Computed values

According to transition-state theory on rev-vdW-DF2//r2SCAN+rVV10, bis(cyclopentadienyl)dimethylhafnium adsorbed on a full inhibitor layer of butylphosphonic acid (bound by BuPO3H2 + OH* → PC4H10O3* + H2O; 3.4 per nm²) on amorphous SiO2 with 4.1 OH/nm² (1.45 nm² periodic slab, gas held at 10 Pa) (remark: not checked against measurements; one patch of a glass that a learned potential made; the slab has a lower form; with estimated vibrations) has a log10 of the equilibrium fractional coverage by the intact molecule at 250 °C, ignoring reactions of -8.4.
According to rev-vdW-DF2//r2SCAN+rVV10, the reaction Si (adatom) + Al (top layer) → Si (top layer) + Al (adatom) (an adatom's exchange into the top layer) on adsorbate-free AlAs(110) (1.36 nm² simulation cell) (remark: not checked against measurements; a structure isn't fully relaxed) has a barrier height of 1.15 eV and a reverse barrier of 1.26 eV.
At the r2SCAN + a Boltzmann size-effect model level, Ta (space group Im-3m) ((110) top surface, current along [1-11], single crystal with fully diffuse surfaces) (remark: not checked against measurements) shows a 295 K resistivity of a square nanowire, 5 nm × 5 nm cross-section of 21.5 μΩ cm, a 295 K resistivity of a square nanowire, 10 nm × 10 nm cross-section of 17.6 μΩ cm and a 295 K resistivity of a square nanowire, 20 nm × 20 nm cross-section of 15.7 μΩ cm.
At the r2SCAN+rVV10//rev-vdW-DF2 level, the surface step BHOC(CF3)(CHC(CF3)(O))* → BOC(CF3)(CHC(CF3)(O))* + H* on the Rh(211) surface (remark: the same calculation in rev-vdW-DF2 missed its lab check; the slab's lower magnetic state isn't used) shows an activation barrier relative to the adsorbed reactant of 0.09 eV.
At the ωB97X-D3(BJ) level, gaseous AlMe(OAc)⁻ (singlet, anion of: (acetato)(methyl)aluminium) shows a distance between the central Al atom and a coordinating C atom of 2.040 Å, a shortest Al–O bond length (central atom to ligand) of 2.107 Å, a longest Al(center)–O(ligand) distance of 2.116 Å, a smallest C–Al–O bond angle of 93 deg, a largest C–Al–O bond angle of 94 deg and a θ(O–Al–O) of 62 deg.
According to r²SCAN, the Ga–H complex (Ga(Si)–H(i)) in zincblende GeSi (space group F-43m, #216) (ordered phase of the alloy, minimum-energy defect configuration at each q) (remark: the pair may not be bound; not checked against measurements) has a relaxation volume (charge state -2, electron reservoir at the VBM) of 5.6 Å3, a ΔV_rel (q = -2, E_F = E_C) of 11.2 Å3, a lowest (most negative or least positive) strain derivative of the formation energy among defect orientations, (001) biaxial tension, charge state -2, Fermi level at the valence band maximum of -42 meV/%, a maximum dE_f/dε over defect orientations for biaxial tensile strain in the (001) plane, q = -2, E_F at the VBM of -36 meV/%, a dE_f/dε for uniaxial stress ∥ [110] (ε > 0 in tension, q = -2, E_F = E_VBM, min. over orientations) of -25 meV/% and a formation energy change per unit tensile strain under [110] uniaxial stress, highest value over orientations, q = -2, E_F at the valence band maximum of -10 meV/%.
At the binary-encounter-Bethe (BEB) theory on Hartree-Fock orbitals with an ωB97M-V threshold level, gaseous RhMe(CO)2 (name: dicarbonyl(methyl)rhodium) (remark: not checked against measurements; Hartree-Fock's electronic state may differ from DFT's) shows a total electron impact ionisation cross-section at 10 eV of 0.241 Å², a total electron impact ionisation cross-section at 12 eV of 0.789 Å², a total electron impact ionisation cross-section at 15 eV of 2.03 Å², a total electron impact ionisation cross-section at 20 eV of 4.45 Å², a total electron impact ionisation cross-section at 30 eV of 8.63 Å² and a total electron impact ionisation cross-section at 50 eV of 12.4 Å².
At the scalar-relativistic r2SCAN level, an isolated pair of neutral Nb and Hg atoms (lowest electronic state found, spin-unrestricted) shows a S² expectation value at an internuclear distance of 0.8 Å of 3.77, a S² expectation value at an internuclear distance of 0.9 Å of 8.76, a S² expectation value at an internuclear distance of 1 Å of 8.76, a S² expectation value at an internuclear distance of 1.1 Å of 8.76, a S² expectation value at an internuclear distance of 1.2 Å of 8.76 and a S² expectation value at an internuclear distance of 1.3 Å of 8.76.
According to optB88-vdW//r2SCAN+rVV10, the reaction O-H* + Hf(MeCp)2Me(OMe) → O-Hf(MeCp)2Me* + MeOH (Hf(MeCp)2Me(OMe) = methoxo(methyl)bis(methylcyclopentadienyl)hafnium) at a full inhibitor layer of butanethiol (bound by BuSH + OH* → C4H9S* + H2O; 3.3 per nm²) on amorphous HfO2 with 6.7 OH per nm² (1.19 nm² cell) (remark: not checked against measurements; a surface atom is drawn up, over an unknown barrier; one patch of a glass that a learned potential made) has a reaction energy from the separated reactants to the adsorbed products of 0.41 eV.
According to optB88-vdW//r2SCAN+rVV10, the reaction [C2H2N3]H* + MoCl5 → [C2H2N3]MoCl4* + HCl at a full inhibitor layer of 1,2,4-triazole (bound by triazole + OH* → C2H2N3* + H2O; 2.7 per nm²), less one molecule per cell, on amorphous Al2O3 with 7.2 OH per nm² (1.11 nm² cell) (remark: not checked against measurements; an unconfirmed saddle; one patch of a glass that a learned potential made; the slab has a lower form) has a transition-state energy relative to the separated reactants of 1.17 eV and a surface reaction barrier starting from the adsorbed state of 3.01 eV.
According to ωB97M-V/SMD//B3LYP-D4, the aqueous oxidation of the Si-Ge bond of SiH2(GeH3)-GeH3 (a cluster model of SiGe) by peracetic acid with HF (3 further explicit waters, etchant at 1 mol/L, its parts already together, one-step oxidation) (remark: this method missed its lab check; the change with temperature is unreliable; ωB97M-V's barriers for Ge and SiGe are far above those from measured etch rates) has a ΔG‡ at 80 °C (maximum rise in G from the reactants or any prior minimum) of 128.8 kJ mol⁻¹ and a log10 of the Eyring rate constant per bond (s⁻¹) at 80 °C and 1 M preassociated etchant of -6.2.
At the HSE06 (relaxed in HSE06) level, an interstitial N2 molecule in amorphous In-Ga-Zn oxide (In:Ga:Zn = 2:3:1) (at the edge of a void, where it stays intact as N2 at net charge 0, neither N attached to a metal, electron chemical potential at the CBM, N2 gas reservoir) (remark: a learned potential made the glass; not checked against measurements; without dispersion; one site in one model) shows an energy required to form the defect in charge state 0 of 1.50 eV.
At the r2SCAN+rVV10 level, single Ag atom on freestanding 1H-MoSe2 monolayer with one Se vacancy in the top Se layer (where the adatom comes to rest after approaching the upper face) (remark: this method missed its lab check) shows a Δz from the sheet mid-plane (positive upward) of 2.05 Å.
According to transition-state theory on optB88-vdW//r2SCAN+rVV10, the reaction O-H* + Ru(EtCp)(NC4H4) → O-Ru(NC4H4)* + EtCpH (Ru(EtCp)(NC4H4) = (ethylcyclopentadienyl)(pyrrolyl)ruthenium) on amorphous WO3 surface bearing 4.1 OH groups per square nanometer, a model of the native oxide on W metal (1.46 nm² periodic slab, gas held at 10 Pa) (remark: r2SCAN+rVV10 missed its lab check on sticking probabilities; a lower path may exist; one patch of a glass that a learned potential made; with estimated vibrations) has a log10 of the net rate per site in s⁻¹ at 150 °C, for this reaction in the absence of competing ones of -11.4, a log10 of the net rate per site in s⁻¹ at 250 °C, for this reaction in the absence of competing ones of -6.4, a log10 of the net rate per site in s⁻¹ at 350 °C, for this reaction in the absence of competing ones of -4.9 and a log10 of the net rate per site in s⁻¹ at 450 °C, for this reaction in the absence of competing ones of -3.9.
According to ωB97M-V//r2SCAN+rVV10 with a CCSD(T) cluster correction, the reaction N-H* + SiMe3(NMe2) → N-SiMe3* + HNMe2 (first ligand exchange) on β-Si3N4(10-10) with 4.5 NH2 and 4.5 NH per nm² (1.32 nm² cell) (remark: not checked against measurements) has a precursor-state adsorption energy before reaction (negative = bound) of -0.79 eV, an energy of the separated products relative to the separated reactants of -0.13 eV, an E(adsorbed products) − E(separated reactants), before desorption of -0.61 eV and an energy required to desorb the gaseous product of 0.48 eV.
According to r2SCAN+rVV10, one Na atom on free-standing pristine monolayer 1T-SnS2 (remark: not checked against measurements) has a barrier to cross the sheet from its landing position of 4.02 eV.
At the r²SCAN level, an In atom (bonded to 6 O; 2.81 Å from the defect) at interstitial H (charge +1; as a hydroxyl; nearest metals In at 2.6 Å, In at 2.7 Å, In at 2.8 Å, Ga at 3.0 Å and In at 3.2 Å) in amorphous indium gallium zinc oxide with an atomic ratio of In:Ga:Zn = 10:1:1 (remark: not checked against measurements; a learned potential made the glass; without the cell's charged background, about 0.2 eV higher per unit of positive charge; with the core hole its sign may differ) shows a ΔE_B(In 1s, initial state) with respect to the pristine-film In average of -0.41 eV and a change in the atom's initial-state In 1s binding energy on introducing the defect of 0.32 eV.
According to PBE0-D3(BJ)//ωB97X-D3(BJ), gaseous NiF(acac) (name: (acetylacetonato)fluoronickel) (remark: not checked against measurements) has a vertical IE of 9.18 eV, an adiabatic EA of 1.30 eV and a first VDE of the corresponding monoanion of 1.66 eV.
At the scalar-relativistic r2SCAN level, an isolated system of one neutral cobalt atom and one neutral selenium atom (lowest-energy state found, with respect to the isolated atoms) (remark: not checked against measurements) shows a pair potential V(r) at r = 0.6 Å of 814.1 eV, a pair potential V(r) at r = 0.7 Å of 474.2 eV and a pair potential V(r) at r = 0.8 Å of 281.0 eV.
At the HSE06 (relaxed in HSE06) level, the N_O defect in a-In-Ga-Zn-O with a cation ratio of In:Ga:Zn = 3:1:1 (nearest neighbors of the original O atom: Ga (1.86 Å), Zn (2.06 Å), In (2.34 Å), In (2.48 Å)) (remark: a learned potential made the glass; not checked against measurements, and a related check on crystals missed; one site in one model) shows a (+/0) level's depth below the conduction band minimum of 0.07 eV, a (0/-) level's depth below the conduction band minimum of 0.59 eV, a (+/-) level relative to the valence band maximum of 2.03 eV, a (+/0) level relative to the valence band maximum of 2.29 eV and a (0/-) level relative to the valence band maximum of 1.77 eV.
At the PBE0-D3(BJ)/SMD//B3LYP-D4 with no outer waters level, the aqueous conversion of [Ce(H2O)9]⁴⁺ (tricapped trigonal prismatic, singlet) to [Ce(H2O)8]⁴⁺ (square antiprismatic, singlet) (balanced with H2O(l)) (remark: not checked against measurements) shows a standard Gibbs energy change (ΔG°, 25 °C) of -0.1 kJ mol⁻¹.
At the r²SCAN level, an additional O atom in a-Ta4N (averaged over cells) (remark: not checked against measurements; a most stable site has a host atom moved to another place, and a lower one may have been missed; a learned potential made the glass) shows a zero-point correction to the solution energy at the most stable site (from triplet O2 gas) of 0.04 eV and a zero-point correction to the activation energy of diffusion of -0.02 eV.
According to rev-vdW-DF2//r2SCAN+rVV10, the reaction H(g) + H* → H2(g) (abstraction by a radical) at a surface Ga atom on H-covered (0001) surface of GaN (three-quarters of the surface atoms H-terminated, A = 1.05 nm² per cell) (remark: not checked against measurements) has an energy of the separated products relative to the separated reactants of -1.27 eV, an E(adsorbed products) − E(separated reactants), before desorption of -1.43 eV and an energy required to desorb the gaseous product of 0.17 eV.
At the RPBE + harmonic transition-state theory on rescaled r2SCAN geometries and vibrations level, N migration by the interstitial mechanism in TiAl (space group P4/mmm) (in the slowest direction, along [001]) (remark: not checked against measurements; run without spin, though r2SCAN would give the crystal moments; reaching this path from the most stable site may cost more) shows a log₁₀[D(100 °C)/(m² s⁻¹)] of -35.3, a log₁₀[D(400 °C)/(m² s⁻¹)] of -22.0, a log₁₀[D(800 °C)/(m² s⁻¹)] of -15.9, an effective activation energy of diffusivity, −k_B d(ln D)/d(1/T), at 400 °C of 2.20 eV and a log₁₀[D₀/(m² s⁻¹)] at 400 °C of -5.5.
At the HSE06-D3(BJ)//r2SCAN+rVV10 with a CCSD(T) cluster correction level, the etch step (*Si)2(*SiF)SiF + H2O(g) → (*Si)2(*SiF)Si(OH) + HF(g) (H2O replacing F) on Si(100)-(2×1):F with one F per dimer atom (lateral cell size: 1.18 nm²) (remark: not checked against measurements) shows an adsorption energy of the pre-reaction complex (negative if exothermic) of -0.53 eV, a ΔE_rxn with reactants and products at infinite separation of 0.27 eV, a reaction energy ΔE_r (free reactants to adsorbed products, desorption excluded) of -0.17 eV and an E_des of the gaseous product of 0.43 eV.
At the r²SCAN level, a Ga atom (bonded to 4 O; 3.31 Å from the defect) at interstitial H (charge +1; as a hydroxyl; nearest metals Zn at 2.3 Å, Zn at 2.3 Å, Zn at 2.6 Å, Zn at 2.6 Å and In at 2.8 Å) in amorphous InGaZnO4 (remark: such values missed their lab check; a learned potential made the glass; the sign means little, as η is near 1) shows a nuclear quadrupole coupling constant C_Q of ⁷¹Ga of -14.2 MHz and an EFG asymmetry parameter η of 0.92.
At the HSE level, an O vacancy with added N near the interface of amorphous HfO2 on amorphous InGa3Zn2O8 (0.1 Å into the amorphous HfO2 from interface 2) (remark: one site in one model; its depth differs with its charge; this method missed its lab check) shows an isotropic 14N hyperfine parameter at the most spin-polarized atom in charge state +4 of 44.3 MHz.
According to B2GP-PLYP-D3(BJ)//ωB97X-D3(BJ), gaseous GaMe2(CH2SiMe3) (name: dimethyl(trimethylsilylmethyl)gallium) (remark: not checked against measurements) has an adiabatic ionisation potential (AIP) of 8.11 eV.
At the r²SCAN level, Pca21-phase HfO2 doped with 6.25% Y and 6.25% Sc (cation-site basis) and containing 3.12% compensating O vacancies (O-site basis) (unstressed, disorder represented by a single Hf28Y2Sc2O62 quasirandom cell) (remark: not checked against measurements) shows a unit-cell dimension a of 5.248 Å, a unit-cell edge b of 5.045 Å and a c-axis length of 5.100 Å.
At the a collision-limit estimate on r2SCAN-D4//PBE0-D3(BJ) level, the gas-phase reaction AlH2Br → AlHBr + H (remark: not checked against measurements) shows a log₁₀ of the upper-bound high-pressure-limit rate coefficient in s⁻¹ at 200 °C of -19.6, a log₁₀ of the upper-bound high-pressure-limit rate coefficient in s⁻¹ at 300 °C of -13.3 and a log₁₀ of the upper-bound high-pressure-limit rate coefficient in s⁻¹ at 400 °C of -8.8.
According to HISS, a Ga dangling bond backed by two As atoms and one O atom near the Al2O3 interface with the cation-terminated (001) face of In0.5Ga0.5As (0.5 Å into the In0.5Ga0.5As from interface 1, the upper cation-terminated (001) face of In0.5Ga0.5As against Al2O3, total charge +1, reaction: Ga-H + H in a bond of the channel → bare Ga + H2) (remark: one path at one site in one model; the bonds that change differ from those named; the products have a lower arrangement; not checked against measurements) has a ΔE of the final state (reference: dangling bond alone at q = 0, free H2, one hole at the In0.5Ga0.5As VBM) of -0.98 eV.
According to r2SCAN-D4//ωB97X-D3(BJ), the gas-phase dissociative electron attachment e⁻ + ZnCl(iPr-amd) → Zn(iPr-amd)⁻ + Cl (iPr-amd: N,N'-diisopropylacetamidinato) (remark: not checked against measurements) has a thermochemical threshold at 0 K of 3.73 eV.